Simulation summary

Crystal  Space group  System  Functional  Remark  Result
FePt4(100) slab  I4/m  6.1 Å slab  PBEsol+SOC  -  DOS within ~0.2 eV of EF 1.169 states/eV per atom; maximum site-projected spin moment 3.241 μB; largest magnitude of the atomic orbital moment μL 0.069 μB
TaNi5(110) slab  C2/m  12.8 Å slab  hybrid DFT (HSE06)  -  DOS within ~0.2 eV of EF 0.430 states/eV per atom
V2MoB4  Immm  -  DFT (PBEsol)  -  DOS within ~0.2 eV of EF 0.397 states/eV per atom; G_VRH 233.3 GPa; E_VRH 558.4 GPa; VRH Poisson's ratio 0.197; aggregate compressional wave velocity VP 9.713 km s⁻¹; S-wave velocity of the polycrystalline material 5.969 km s⁻¹
Ni3AuSn6  R-3m  -  hybrid DFT (HSE06)  -  DOS within ~0.2 eV of EF 0.298 states/eV per atom
WNi2  Immm  -  hybrid DFT (HSE06)  -  DOS within ~0.2 eV of EF 0.401 states/eV per atom; average vF 6.150 10⁵ m/s
FeSb2  Pnnm  -  DFT (LDA)  -  DOS within ~0.2 eV of EF 0.510 states/eV per atom
ordered Hf0.5Ti0.5Ni(11-20) slab  R-3m  8.3 Å slab  hybrid DFT (HSE06)  -  DOS within ~0.2 eV of EF 0.464 states/eV per atom
BaPt4B4  I4/m  (001) surface, 5.3 Å film  hybrid DFT (HSE06)  -  DOS within ~0.2 eV of EF 0.346 states/eV per atom
Ti2TaSn  P4/mmm  -  DFT (LDA)  -  DOS within ~0.2 eV of EF 0.747 states/eV per atom; average vF 3.410 10⁵ m/s
SrBiAs(001) slab  Cmcm  10.8 Å slab  r2SCAN+D3(BJ)+SOC  doubtful  DOS within ~0.2 eV of EF 0.468 states/eV per atom
Pt2Pd2Sn  -  thin film exposing the (100) face, ~9 Å thick ({100} of the parent tetragonal lattice), outermost Pd replaced by Co  BEEF-vdW  -  DOS within ~0.2 eV of EF 0.792 states/eV per atom; spin polarization near EF -39.97 %; maximum site-projected spin moment 1.965 μB
ZrNbNiSi2  C2/m  -  optB88-vdW  -  DOS within ~0.2 eV of EF 0.506 states/eV per atom
Hf2Zn  I4/mmm  -  DFT (r2SCAN)  -  DOS within ~0.2 eV of EF 0.650 states/eV per atom; average vF 4.250 10⁵ m/s
La2NiCuO6  -  thin film exposing the (11-20) face, about 11 Å thick, with sulfur in place of the outermost oxygen  DFT (r2SCAN)  -  DOS within ~0.2 eV of EF 0.249 states/eV per atom
ordered PtGe0.5Sn0.5  Pmmn  -  r2SCAN+rVV10  -  DOS within ~0.2 eV of EF 0.339 states/eV per atom
Hf4CN3(10-10) slab  P-3m1  13.6 Å slab  DFT (r2SCAN)  -  DOS within ~0.2 eV of EF 0.256 states/eV per atom
HfGe(110) slab  Cmcm  10.4 Å slab  r2SCAN+D3(BJ)+SOC  -  DOS within ~0.2 eV of EF 0.503 states/eV per atom
LaPtPdIn  P-6m2  -  SCAN+rVV10  -  DOS within ~0.2 eV of EF 0.466 states/eV per atom
SrCa2Al(110) slab  P4/mmm  8.0 Å slab  DFT (r2SCAN)  -  DOS within ~0.2 eV of EF 0.939 states/eV per atom
CoPtNi3Al3  P4mm  -  DFT (r2SCAN)  -  DOS within ~0.2 eV of EF 0.536 states/eV per atom
PdSn(11-20) slab  P63/mmc  4.1 Å slab  EV93  doubtful  DOS within ~0.2 eV of EF 0.648 states/eV per atom
SrMgLaIn(110) slab  F-43m  8.4 Å slab  DFT (r2SCAN)  -  DOS within ~0.2 eV of EF 0.784 states/eV per atom
Pd2Te3  R-3c  -  MGGAC  -  DOS within ~0.2 eV of EF 0.512 states/eV per atom
NdPtIn  P-62m  -  SOGGA  -  DOS within ~0.2 eV of EF 2.139 states/eV per atom; spin polarization near EF 68.35 %; maximum site-projected spin moment 3.056 μB
Ni3Si4(010) slab  C2/m  3.6 Å slab  DFT (LDA)  -  DOS within ~0.2 eV of EF 0.423 states/eV per atom
Ti3TaCoAl5  P4mm  (110) surface, 5.9 Å film  DFT (PBEsol)  -  DOS within ~0.2 eV of EF 0.951 states/eV per atom
LuAgSn  P63mc  -  DFT (PBEsol)  -  DOS within ~0.2 eV of EF 0.169 states/eV per atom
RuNi4Al5(110) slab  P4/mmm  8.3 Å slab  hybrid DFT (HSE06)  -  DOS within ~0.2 eV of EF 0.424 states/eV per atom
ScZr2In3  Cmmm  -  DFT (PBEsol)  -  DOS within ~0.2 eV of EF 0.779 states/eV per atom
Ta2W3(101) slab  P4/mmm  12.5 Å slab  hybrid DFT (HSE06)  -  DOS within ~0.2 eV of EF 0.592 states/eV per atom
BaSr2FeO5(010) slab  Immm  8.8 Å slab  DFT (PBEsol)  -  DOS within ~0.2 eV of EF 0.190 states/eV per atom; spin polarization near EF -65.52 %; maximum site-projected spin moment 3.154 μB
scandium monogermanide (ScGe)  -  thin film exposing the (001) face, about 10 Å thick, with lutetium in place of the outermost scandium  DFT (PBEsol)  -  DOS within ~0.2 eV of EF 0.676 states/eV per atom